Formula, Symmetry, System, Method, Separation of the hafnium–nitrogen neighbours most extended by the load at 12.5% applied tensile strain [Å], Separation of the hafnium–nitrogen neighbours most extended by the load at 15% applied tensile strain [Å], Separation of the hafnium–nitrogen neighbours most extended by the load at 17.5% applied tensile strain [Å]
HfN, #225, "in tension along [111], other stresses relaxed", r2SCAN, 2.316, 2.332, 2.349